Calculated properties

Calculations on Sc2CuAl8 [P4/mmm] with r²SCAN yield a L* value of 80, an a* value of -2, a b* (CIELAB color) of -3 and a C* (CIELAB color) of 4.
With r2SCAN + SOC, we obtain for monoclinic CaAl2Si3O10 [Cc, No. 9] an energy separation of the spin-split valence bands of 1 meV and a spin-splitting energy ΔE (CB) of 0.00 meV.
Calculations on monoclinic NaTlUSe3 [P2_1/m, No. 11] with HSE06 yield a calculated E_gap of 1.76 eV.
Calculations on orthorhombic Mg2Hf3Zr2 [Cmmm, No. 65] with r²SCAN yield an optical absorption per unit volume of a small spherical particle in water between 400 and 700 nm of 17 μm²/μm³ and an optical absorption per unit volume of a small spherical particle in water between 700 and 1350 nm of 3.9 μm²/μm³.
With r²SCAN, we obtain for monoclinic Pd7Sn3 [C2/m, No. 12] a mean atoms-in-molecules (AIM) basin volume for Pd of 16.8 Å^3 and a mean atoms-in-molecules (AIM) basin volume for Sn of 15.9 Å^3.
With r2SCAN+rVV10, we obtain for beta-GeSe2 [P21/c] an electron effective mass parallel to the layers of 0.65 m_e, a m*_DOS (electrons) of 1.2 m_e, a NC (300 K) of 3.4e+19 per cm³, a spacing of the two lowest CBs of 0.00 eV, a mh* of 1.7 m_e and an effective mass of holes within the layers of 1.2 m_e.
With r2SCAN+rVV10, we obtain for orthorhombic RbKPb2Bi2 [Imm2, No. 44] an unsigned quadrupole coupling constant (QCC) of Bi of 566 MHz and a highest Bi NQR frequency of 92.6 MHz.
With r²SCAN, we obtain for monoclinic Sc6As5Te [C2/m, No. 12] a mean atoms-in-molecules (AIM) basin volume for Sc of 11.3 Å^3, a mean atoms-in-molecules (AIM) basin volume for As of 30.6 Å^3 and a mean atoms-in-molecules (AIM) basin volume for Te of 34.7 Å^3.
With r2SCAN+rVV10, we obtain for C15H22AlNO [P-1] an energy offset between the first and second valence bands of 0.05 eV.
Calculations on hexagonal LaPdBi [P6_3mc, No. 186] with r2SCAN+rVV10 yield a L* value of 79, an a* value of -3, a b* (CIELAB color) of 11 and a C* (CIELAB color) of 11.
With r²SCAN, we obtain for tetragonal La4PdZn3 [P4/mmm, No. 123] an electric field gradient Vzz at Pd of -2.09 ×10²¹ V/m², a Pd quadrupolar asymmetry parameter ηQ of 0.00, an unsigned quadrupole coupling constant (QCC) of Pd of 33.4 MHz and a highest Pd NQR frequency of 10.0 MHz.
Calculations on trigonal Pb3Mn5V2O16 [P-3m1, No. 164] with r2SCAN+U yield a mean atoms-in-molecules (AIM) charge on Pb of 1.49 e, a mean atoms-in-molecules (AIM) charge on Mn of 1.85 e, a mean atoms-in-molecules (AIM) charge on V of 2.25 e and a mean atoms-in-molecules (AIM) charge on O of -1.14 e.
Calculations on tetragonal Ni2PdGa3 [P4/mmm, No. 123] with r²SCAN yield a second-order elastic constant C11 of 205 GPa, a second-order elastic constant C12 of 151 GPa, a second-order elastic constant C13 of 161 GPa, a second-order elastic constant C33 of 189 GPa, a second-order elastic constant C44 of 77.5 GPa and a second-order elastic constant C66 of 76.0 GPa.
With r²SCAN, we obtain for tetragonal ScIr4ZnGa2 [P4/mmm, No. 123] an electric field gradient Vzz at Sc of -0.23 ×10²¹ V/m², a Sc quadrupolar asymmetry parameter ηQ of 0.00, an unsigned quadrupole coupling constant (QCC) of Sc of 1.24 MHz, a highest Sc NQR frequency of 0.266 MHz, an electric field gradient Vzz at Zn of 0.07 ×10²¹ V/m² and a Zn quadrupolar asymmetry parameter ηQ of 0.00.
With r2SCAN shifted to the HSE06 gap, we obtain for tetragonal SrCu2CdF8 [I-4, No. 82] a zero-frequency electronic refractive index of 1.51, a high-frequency dielectric constant ε∞ of 2.29, a RI at 589 nm of 1.52, a double refraction at long wavelengths of 0.049, a birefringence (λ = 589 nm) of 0.053 and an Abbe value of 69.
Calculations on Mn2O(PO4) [C2/c] with r2SCAN+U yield a m*_DOS (electrons) of 6.3 m_e, a NC (300 K) of 4e+20 per cm³, an energy difference from the first conduction band to the next with the same spin of 0.52 eV, a mh* of 3.6 m_e, a mdh* of 3.2 m_e and a valence-band effective DOS at 300 K of 1.4e+20 per cm³.
With r²SCAN, we obtain for tetragonal Nb4MoSn2Si [I4/mcm, No. 140] a plasma energy ħω_p of 2.90 eV, a square root of the mean-square Fermi velocity of 2.87 ×10⁵ m/s, an electrical resistivity times electron MFP of 18.8 ×10⁻¹⁶ Ω m², a ħω_p,min of 2.60 eV, a maximum plasma frequency of 3.42 eV and a product of resistivity and electron mean free path along the most favourable axis of 15.2 ×10⁻¹⁶ Ω m².
With r2SCAN+rVV10, we obtain for RbNb4Br11 [Pmma] an electric field gradient Vzz at Rb of 0.60 ×10²¹ V/m², a Rb quadrupolar asymmetry parameter ηQ of 0.81, an unsigned quadrupole coupling constant (QCC) of Rb of 1.94 MHz and a highest Rb NQR frequency of 1.07 MHz.
With r²SCAN, we obtain for La2Ir4GeAs3 [P-4m2] an enthalpy of formation of -0.88 eV per atom.
Calculations on HoHg2 [P6/mmm] with r²SCAN yield a mean atoms-in-molecules (AIM) charge on Ho of 1.57 e and a mean atoms-in-molecules (AIM) charge on Hg of -0.79 e.
With r²SCAN, we obtain for ScPdZn [P-62m] an enthalpy of formation of -0.71 eV per atom.
With r²SCAN, we obtain for tetragonal La2Y9Sc [P4/mmm, No. 123] a N(EF) of 0.85 per eV per atom.
Calculations on TaPd2Pt8 [C2/m] with r²SCAN yield an unsigned quadrupole coupling constant (QCC) of Pd of 18.6 MHz and a highest Pd NQR frequency of 5.49 MHz.
Calculations on tetragonal FeCoIr2 [I-4m2, No. 119] with r²SCAN yield an absorptive part of the interband relative permittivity at 0.5 eV of 113, an absorptive part of the interband relative permittivity at 0.75 eV of 79, an absorptive part of the interband relative permittivity at 1 eV of 56, an absorptive part of the interband relative permittivity at 1.25 eV of 44, an absorptive part of the interband relative permittivity at 1.5 eV of 36 and an absorptive part of the interband relative permittivity at 2 eV of 41.